Calculated properties

compound  space group  case  functional  remark  isotropic ⁷³Ge hyperfine coupling a [MHz]  axial ⁷³Ge hyperfine coupling b (A∥ = a + 2b) [MHz]
diamond-cubic Ge  Fd-3m, #227  Co_Ge defect, at the measured lattice, charge -2, spin 3/2, about Td symmetry, nucleus: Ge with 4 Ge at 2.44 to 2.45 Å, 6.18 Å from the atom with the most spin, mean of 12 alike  r2SCAN on HSE06 geometries  the isotropic part lacks core polarization  -3.86  -0.25